Computed values

## SnTiSe4, two-dimensional (2D) nanosheet, in the SnGeSe4 lattice
DFT (LDA) results
work function: 5.81 eV

## PbS (Fm-3m), on the lattice of BaS
GLLB-SC results
harmonic average of the effective mass of holes over crystal directions: 0.329 m₀
measured: unstrained PbS (halite, Fm-3m): hole mass 0.1 m_e (density-of-states)